First-principles data

PET-MAD-S 1.6+D3(BJ) (machine-learned potential) gives TiHfSrBaO6 [No. 47] (under biaxial strain of -0.5% in the (001) plane) an E_strain of 0.730 meV per atom and an average in-plane stress (tensile positive) of -1.799 GPa.
PBEsol predicts that K2PtH6 [Fm-3m] (remark: without LO-TO splitting) has an ω_max(Γ) of 2105 cm⁻¹.
PBEsol gives HgZn3SeSTe2 [No. 156] (lattice fixed to that of Cd3HgSeSTe2) an avg. NN distance rNN of 2.629 Å and an average Zn-site bond length (4 nearest neighbors) of 2.672 Å.
PBEsol gives low-temperature Sn2Ni3 a distance from Ni to its farthest first-shell neighbor of 2.868 Å.
PBE gives ScNbO4 [P-4m2] a volumetric mass density of 5.156 g/cm^3, an avg. NN distance rNN of 2.013 Å, a lattice parameter a of 3.515 Å, a length of lattice vector c of 5.262 Å and an average Sc-site bond length (4 nearest neighbors) of 2.053 Å.
PBE predicts that AlScYN3 [No. 156] (under biaxial strain of +1% in the (0001) plane) has a mean atomic volume of 11.7 Å^3/atom.
PBE0@PBE predicts that Sn2ZnCdO6 [No. 146] (+1% biaxial strain parallel to (0001), zero out-of-plane strain) has a computed bandgap energy of 3.23 eV.
PBE gives ordered Al0.5In1.5O3 [No. 146] (under biaxial strain of -0.8% in the (0001) plane) an ε⊥ (normal to the (0001) plane) of 0.699 %.